DFT results

compound; symmetry; case; method; remark; result
BaY2MgO5; Immm; electrons; r²SCAN+SOC; -; "Seebeck coefficient at 600 K and a carrier concentration of 1e+18 cm⁻³ -554 μV K⁻¹; Seebeck coefficient at 600 K and a carrier concentration of 1e+19 cm⁻³ -357 μV K⁻¹; Seebeck coefficient at 600 K and a carrier concentration of 1e+20 cm⁻³ -173 μV K⁻¹; Seebeck coefficient at 600 K and a carrier concentration of 1e+21 cm⁻³ -58 μV K⁻¹"
In₂CaF₈; C2/m; valence-band holes; r²SCAN+SOC; The holes are so heavy that they may hop rather than move in bands, which the calculation assumes; "Seebeck coefficient at 600 K and a carrier concentration of 1e+18 cm⁻³ 886 μV K⁻¹; Seebeck coefficient at 600 K and a carrier concentration of 1e+19 cm⁻³ 688 μV K⁻¹; Seebeck coefficient at 600 K and a carrier concentration of 1e+20 cm⁻³ 489 μV K⁻¹; Seebeck coefficient at 600 K and a carrier concentration of 1e+21 cm⁻³ 291 μV K⁻¹"
La₅O₂NS₄; C2/m; valence-band holes; r²SCAN+SOC; -; "Seebeck coefficient at 600 K and a carrier concentration of 1e+18 cm⁻³ 649 μV K⁻¹; Seebeck coefficient at 600 K and a carrier concentration of 1e+19 cm⁻³ 450 μV K⁻¹; Seebeck coefficient at 600 K and a carrier concentration of 1e+20 cm⁻³ 249 μV K⁻¹; Seebeck coefficient at 600 K and a carrier concentration of 1e+21 cm⁻³ 22 μV K⁻¹"
SnCuY₃S₇; P6₃; valence-band holes; HSE06+SOC; -; "Seebeck coefficient at 600 K and a carrier concentration of 1e+18 cm⁻³ 651 μV K⁻¹; Seebeck coefficient at 600 K and a carrier concentration of 1e+19 cm⁻³ 453 μV K⁻¹; Seebeck coefficient at 600 K and a carrier concentration of 1e+20 cm⁻³ 259 μV K⁻¹; Seebeck coefficient at 600 K and a carrier concentration of 1e+21 cm⁻³ 88 μV K⁻¹"
rhombohedral perovskite barium cerate; -; valence-band holes; r²SCAN+SOC; -; "Seebeck coefficient at 600 K and a carrier concentration of 1e+18 cm⁻³ 687 μV K⁻¹; Seebeck coefficient at 600 K and a carrier concentration of 1e+19 cm⁻³ 490 μV K⁻¹; Seebeck coefficient at 600 K and a carrier concentration of 1e+20 cm⁻³ 302 μV K⁻¹; Seebeck coefficient at 600 K and a carrier concentration of 1e+21 cm⁻³ 159 μV K⁻¹"
InBi₃Ag₄S₈; R3̄m; valence-band holes; r²SCAN+SOC; The undoped crystal's own electrons and holes change the coefficient by 10 μV/K or more up to 10²⁰ per cm³ at 300 K, up to 10²¹ at 600 K and up to 10²¹ at 900 K, and the second set's often at heavier doping and lower temperature too. Those values hang on the overlap, and on giving electrons and holes the same relaxation time. r2SCAN can close a real gap. HSE06 gives these bands a gap of 0.06 eV; "Seebeck coefficient at 600 K and a carrier concentration of 1e+18 cm⁻³ 51 μV K⁻¹; Seebeck coefficient at 600 K and a carrier concentration of 1e+19 cm⁻³ 55 μV K⁻¹; Seebeck coefficient at 600 K and a carrier concentration of 1e+20 cm⁻³ 87 μV K⁻¹; Seebeck coefficient at 600 K and a carrier concentration of 1e+21 cm⁻³ 103 μV K⁻¹"
alpha-silver gallium oxide; R3̄m; n-type carriers; HSE06+SOC; -; "Seebeck coefficient at 600 K and a carrier concentration of 1e+18 cm⁻³ -461 μV K⁻¹; Seebeck coefficient at 600 K and a carrier concentration of 1e+19 cm⁻³ -267 μV K⁻¹; Seebeck coefficient at 600 K and a carrier concentration of 1e+20 cm⁻³ -103 μV K⁻¹"
MoW₃Se₄S₄; P3m1; n-type carriers; r²SCAN+SOC; The undoped crystal's own electrons and holes change the coefficient by 10 μV/K or more up to 10¹⁸ per cm³ at 900 K, and the second set's often at heavier doping and lower temperature too. Those values hang on the gap, and on giving electrons and holes the same relaxation time. r2SCAN usually makes a gap too narrow. HSE06 gives these bands a gap of 0.96 eV; "Seebeck coefficient at 600 K and a carrier concentration of 1e+18 cm⁻³ -572 μV K⁻¹; Seebeck coefficient at 600 K and a carrier concentration of 1e+19 cm⁻³ -377 μV K⁻¹; Seebeck coefficient at 600 K and a carrier concentration of 1e+20 cm⁻³ -185 μV K⁻¹; Seebeck coefficient at 600 K and a carrier concentration of 1e+21 cm⁻³ -78 μV K⁻¹"
Cu(C4H4N2)(SCN); P21; holes; HSE06+SOC; -; "Seebeck coefficient at 600 K and a carrier concentration of 1e+18 cm⁻³ 668 μV K⁻¹; Seebeck coefficient at 600 K and a carrier concentration of 1e+19 cm⁻³ 470 μV K⁻¹; Seebeck coefficient at 600 K and a carrier concentration of 1e+20 cm⁻³ 276 μV K⁻¹; Seebeck coefficient at 600 K and a carrier concentration of 1e+21 cm⁻³ 121 μV K⁻¹"
AlGa₃N₄; P4̄3m; n-type carriers; r²SCAN+SOC; -; "Seebeck coefficient at 600 K and a carrier concentration of 1e+18 cm⁻³ -393 μV K⁻¹; Seebeck coefficient at 600 K and a carrier concentration of 1e+19 cm⁻³ -204 μV K⁻¹; Seebeck coefficient at 600 K and a carrier concentration of 1e+20 cm⁻³ -67 μV K⁻¹"
rhodium diarsenide; P2₁/c; valence-band holes; HSE06+SOC; -; "Seebeck coefficient at 600 K and a carrier concentration of 1e+18 cm⁻³ 615 μV K⁻¹; Seebeck coefficient at 600 K and a carrier concentration of 1e+19 cm⁻³ 445 μV K⁻¹; Seebeck coefficient at 600 K and a carrier concentration of 1e+20 cm⁻³ 254 μV K⁻¹; Seebeck coefficient at 600 K and a carrier concentration of 1e+21 cm⁻³ 85 μV K⁻¹"
cobalt phosphoselenide; Pbca; n-type carriers; r²SCAN+SOC; The undoped crystal's own electrons and holes change the coefficient by 10 μV/K or more up to 10¹⁹ per cm³ at 900 K, and the second set's often at heavier doping and lower temperature too. Those values hang on the gap, and on giving electrons and holes the same relaxation time. r2SCAN usually makes a gap too narrow. HSE06 gives these bands a gap of 1.45 eV; "Seebeck coefficient at 600 K and a carrier concentration of 1e+18 cm⁻³ -679 μV K⁻¹; Seebeck coefficient at 600 K and a carrier concentration of 1e+19 cm⁻³ -486 μV K⁻¹; Seebeck coefficient at 600 K and a carrier concentration of 1e+20 cm⁻³ -296 μV K⁻¹; Seebeck coefficient at 600 K and a carrier concentration of 1e+21 cm⁻³ -148 μV K⁻¹"
thallium tetrafluoroaluminate; I4/mcm; valence-band holes; HSE06+SOC; -; "Seebeck coefficient at 600 K and a carrier concentration of 1e+18 cm⁻³ 779 μV K⁻¹; Seebeck coefficient at 600 K and a carrier concentration of 1e+19 cm⁻³ 581 μV K⁻¹; Seebeck coefficient at 600 K and a carrier concentration of 1e+20 cm⁻³ 383 μV K⁻¹; Seebeck coefficient at 600 K and a carrier concentration of 1e+21 cm⁻³ 186 μV K⁻¹"
Sn₂Ba₃O₇; Cmmm; n-type carriers; HSE06+SOC; -; "Seebeck coefficient at 600 K and a carrier concentration of 1e+18 cm⁻³ -441 μV K⁻¹; Seebeck coefficient at 600 K and a carrier concentration of 1e+19 cm⁻³ -248 μV K⁻¹; Seebeck coefficient at 600 K and a carrier concentration of 1e+20 cm⁻³ -90 μV K⁻¹"
Y₂GeO₇C; P1̄; n-type carriers; r²SCAN+SOC; -; "Seebeck coefficient at 600 K and a carrier concentration of 1e+18 cm⁻³ -539 μV K⁻¹; Seebeck coefficient at 600 K and a carrier concentration of 1e+19 cm⁻³ -343 μV K⁻¹; Seebeck coefficient at 600 K and a carrier concentration of 1e+20 cm⁻³ -166 μV K⁻¹; Seebeck coefficient at 600 K and a carrier concentration of 1e+21 cm⁻³ -70 μV K⁻¹"
MgBa₃Ge₂; Ibam; n-type carriers; r²SCAN+SOC; The undoped crystal's own electrons and holes change the coefficient by 10 μV/K or more up to 10¹⁹ per cm³ at 600 K and up to 10²⁰ at 900 K, and the second set's often at heavier doping and lower temperature too. Those values hang on the gap, and on giving electrons and holes the same relaxation time. r2SCAN usually makes a gap too narrow. HSE06 gives these bands a gap of 0.46 eV; "Seebeck coefficient at 600 K and a carrier concentration of 1e+18 cm⁻³ -146 μV K⁻¹; Seebeck coefficient at 600 K and a carrier concentration of 1e+19 cm⁻³ -242 μV K⁻¹; Seebeck coefficient at 600 K and a carrier concentration of 1e+20 cm⁻³ -139 μV K⁻¹; Seebeck coefficient at 600 K and a carrier concentration of 1e+21 cm⁻³ -92 μV K⁻¹"
stephanite (Ag₅SbS₄); -; n-type carriers; HSE06+SOC; -; "Seebeck coefficient at 600 K and a carrier concentration of 1e+18 cm⁻³ -450 μV K⁻¹; Seebeck coefficient at 600 K and a carrier concentration of 1e+19 cm⁻³ -262 μV K⁻¹; Seebeck coefficient at 600 K and a carrier concentration of 1e+20 cm⁻³ -126 μV K⁻¹"
Zn₄P₆S₁₈; C2/m; n-type carriers; r²SCAN+SOC; -; "Seebeck coefficient at 600 K and a carrier concentration of 1e+18 cm⁻³ -671 μV K⁻¹; Seebeck coefficient at 600 K and a carrier concentration of 1e+19 cm⁻³ -472 μV K⁻¹; Seebeck coefficient at 600 K and a carrier concentration of 1e+20 cm⁻³ -273 μV K⁻¹; Seebeck coefficient at 600 K and a carrier concentration of 1e+21 cm⁻³ -59 μV K⁻¹"
W₂AgYO₈; C2/m; valence-band holes; HSE06+SOC; -; "Seebeck coefficient at 600 K and a carrier concentration of 1e+18 cm⁻³ 734 μV K⁻¹; Seebeck coefficient at 600 K and a carrier concentration of 1e+19 cm⁻³ 536 μV K⁻¹; Seebeck coefficient at 600 K and a carrier concentration of 1e+20 cm⁻³ 338 μV K⁻¹; Seebeck coefficient at 600 K and a carrier concentration of 1e+21 cm⁻³ 138 μV K⁻¹"
Ga₂SbP; P4̄m2; valence-band holes; r²SCAN+SOC; The undoped crystal's own electrons and holes change the coefficient by 10 μV/K or more up to 10¹⁸ per cm³ at 600 K and up to 10¹⁹ at 900 K, and the second set's often at heavier doping and lower temperature too. Those values, of which some even have their sign reversed, hang on the gap, and on giving electrons and holes the same relaxation time. r2SCAN usually makes a gap too narrow. HSE06 gives these bands a gap of 0.68 eV; "Seebeck coefficient at 600 K and a carrier concentration of 1e+18 cm⁻³ 361 μV K⁻¹; Seebeck coefficient at 600 K and a carrier concentration of 1e+19 cm⁻³ 279 μV K⁻¹; Seebeck coefficient at 600 K and a carrier concentration of 1e+20 cm⁻³ 149 μV K⁻¹"
Ga₂CaSe₂S₂; Cccm; valence-band holes; HSE06+SOC; -; "Seebeck coefficient at 600 K and a carrier concentration of 1e+18 cm⁻³ 622 μV K⁻¹; Seebeck coefficient at 600 K and a carrier concentration of 1e+19 cm⁻³ 425 μV K⁻¹; Seebeck coefficient at 600 K and a carrier concentration of 1e+20 cm⁻³ 233 μV K⁻¹; Seebeck coefficient at 600 K and a carrier concentration of 1e+21 cm⁻³ 81 μV K⁻¹"
beryllium selenide; P4₂/mnm; valence-band holes; r²SCAN+SOC; -; "Seebeck coefficient at 600 K and a carrier concentration of 1e+18 cm⁻³ 609 μV K⁻¹; Seebeck coefficient at 600 K and a carrier concentration of 1e+19 cm⁻³ 412 μV K⁻¹; Seebeck coefficient at 600 K and a carrier concentration of 1e+20 cm⁻³ 226 μV K⁻¹; Seebeck coefficient at 600 K and a carrier concentration of 1e+21 cm⁻³ 87 μV K⁻¹"
TbLiO₂; Pnma; n-type carriers; r²SCAN+SOC; -; "Seebeck coefficient at 600 K and a carrier concentration of 1e+18 cm⁻³ -662 μV K⁻¹; Seebeck coefficient at 600 K and a carrier concentration of 1e+19 cm⁻³ -464 μV K⁻¹; Seebeck coefficient at 600 K and a carrier concentration of 1e+20 cm⁻³ -273 μV K⁻¹; Seebeck coefficient at 600 K and a carrier concentration of 1e+21 cm⁻³ -112 μV K⁻¹"
RhSnSbO6; P42nm; holes; r²SCAN+SOC; "The undoped crystal's own electrons and holes change the coefficient by 10 μV/K or more up to 10¹⁸ per cm³ at 900 K, and the second set's often at heavier doping and lower temperature too. Those values hang on the gap, and on giving electrons and holes the same relaxation time. r2SCAN usually makes a gap too narrow. HSE06 gives these bands a gap of 2.64 eV; The holes are so heavy that they may hop rather than move in bands, which the calculation assumes"; "Seebeck coefficient at 600 K and a carrier concentration of 1e+18 cm⁻³ 843 μV K⁻¹; Seebeck coefficient at 600 K and a carrier concentration of 1e+19 cm⁻³ 645 μV K⁻¹; Seebeck coefficient at 600 K and a carrier concentration of 1e+20 cm⁻³ 446 μV K⁻¹; Seebeck coefficient at 600 K and a carrier concentration of 1e+21 cm⁻³ 247 μV K⁻¹"
elpasolite InKRb₂F₆; -; n-type carriers; r²SCAN+SOC; -; "Seebeck coefficient at 600 K and a carrier concentration of 1e+18 cm⁻³ -508 μV K⁻¹; Seebeck coefficient at 600 K and a carrier concentration of 1e+19 cm⁻³ -312 μV K⁻¹; Seebeck coefficient at 600 K and a carrier concentration of 1e+20 cm⁻³ -135 μV K⁻¹"
melilite-type Be₂La₂GeO₇; -; valence-band holes; HSE06+SOC; -; "Seebeck coefficient at 600 K and a carrier concentration of 1e+18 cm⁻³ 697 μV K⁻¹; Seebeck coefficient at 600 K and a carrier concentration of 1e+19 cm⁻³ 499 μV K⁻¹; Seebeck coefficient at 600 K and a carrier concentration of 1e+20 cm⁻³ 303 μV K⁻¹; Seebeck coefficient at 600 K and a carrier concentration of 1e+21 cm⁻³ 121 μV K⁻¹"
PtLi₈O₆; R3̄; n-type carriers; r²SCAN+SOC; -; "Seebeck coefficient at 600 K and a carrier concentration of 1e+18 cm⁻³ -804 μV K⁻¹; Seebeck coefficient at 600 K and a carrier concentration of 1e+19 cm⁻³ -606 μV K⁻¹; Seebeck coefficient at 600 K and a carrier concentration of 1e+20 cm⁻³ -408 μV K⁻¹; Seebeck coefficient at 600 K and a carrier concentration of 1e+21 cm⁻³ -210 μV K⁻¹"
Hg₃O₂Cl₂; P2₁/c; n-type carriers; r²SCAN+SOC; The undoped crystal's own electrons and holes change the coefficient by 10 μV/K or more up to 10¹⁸ per cm³ at 600 K and up to 10¹⁹ at 900 K, and the second set's often at heavier doping and lower temperature too. Those values hang on the gap, and on giving electrons and holes the same relaxation time. r2SCAN usually makes a gap too narrow. HSE06 gives these bands a gap of 1.29 eV; "Seebeck coefficient at 600 K and a carrier concentration of 1e+18 cm⁻³ -383 μV K⁻¹; Seebeck coefficient at 600 K and a carrier concentration of 1e+19 cm⁻³ -234 μV K⁻¹; Seebeck coefficient at 600 K and a carrier concentration of 1e+20 cm⁻³ -78 μV K⁻¹"
Sr₃Li₄Sb₄; Immm; n-type carriers; HSE06+SOC; -; "Seebeck coefficient at 600 K and a carrier concentration of 1e+18 cm⁻³ -10 μV K⁻¹; Seebeck coefficient at 600 K and a carrier concentration of 1e+19 cm⁻³ -14 μV K⁻¹; Seebeck coefficient at 600 K and a carrier concentration of 1e+20 cm⁻³ -49 μV K⁻¹; Seebeck coefficient at 600 K and a carrier concentration of 1e+21 cm⁻³ -25 μV K⁻¹"
IrY₃O₆; R3̄; valence-band holes; HSE06+SOC; The holes are so heavy that they may hop rather than move in bands, which the calculation assumes; "Seebeck coefficient at 600 K and a carrier concentration of 1e+18 cm⁻³ 766 μV K⁻¹; Seebeck coefficient at 600 K and a carrier concentration of 1e+19 cm⁻³ 568 μV K⁻¹; Seebeck coefficient at 600 K and a carrier concentration of 1e+20 cm⁻³ 368 μV K⁻¹; Seebeck coefficient at 600 K and a carrier concentration of 1e+21 cm⁻³ 159 μV K⁻¹"
AlB2-type zirconium diboride; -; valence-band holes; HSE06+SOC; -; "Seebeck coefficient at 600 K and a carrier concentration of 1e+18 cm⁻³ -20 μV K⁻¹; Seebeck coefficient at 600 K and a carrier concentration of 1e+19 cm⁻³ -20 μV K⁻¹; Seebeck coefficient at 600 K and a carrier concentration of 1e+20 cm⁻³ -21 μV K⁻¹; Seebeck coefficient at 600 K and a carrier concentration of 1e+21 cm⁻³ -24 μV K⁻¹"
AuAg₂AsS₄; I4̄; valence-band holes; r²SCAN+SOC; The undoped crystal's own electrons and holes change the coefficient by 10 μV/K or more up to 10¹⁸ per cm³ at 300 K, up to 10¹⁹ at 600 K and up to 10²⁰ at 900 K, and the second set's often at heavier doping and lower temperature too. Those values, of which some even have their sign reversed, hang on the gap, and on giving electrons and holes the same relaxation time. r2SCAN usually makes a gap too narrow. HSE06 gives these bands a gap of 0.83 eV; "Seebeck coefficient at 600 K and a carrier concentration of 1e+18 cm⁻³ -100 μV K⁻¹; Seebeck coefficient at 600 K and a carrier concentration of 1e+19 cm⁻³ 173 μV K⁻¹; Seebeck coefficient at 600 K and a carrier concentration of 1e+20 cm⁻³ 341 μV K⁻¹; Seebeck coefficient at 600 K and a carrier concentration of 1e+21 cm⁻³ 170 μV K⁻¹"